Simulation summary

harmonic transition-state theory on optB88-vdW//rev-vdW-DF2 predicts that the reaction Rh(CH2CHCHCH2)(Cp)* → Rh(CH2CHCCH2)(Cp)* + H* on Rh(211) (remark: the same calculation in rev-vdW-DF2 missed its lab check on barriers) has a log10 of the forward rate constant in s⁻¹ (200 °C) of 2.2, a log10 of the forward rate constant in s⁻¹ (300 °C) of 4.1, a log10 of the forward rate constant in s⁻¹ (400 °C) of 5.4, a log10 of the backward rate constant in s⁻¹ (300 °C, per site at unit coverages) of -2.0 and a log10 of the reaction probability per collision from the gas (300 °C) of 0.0.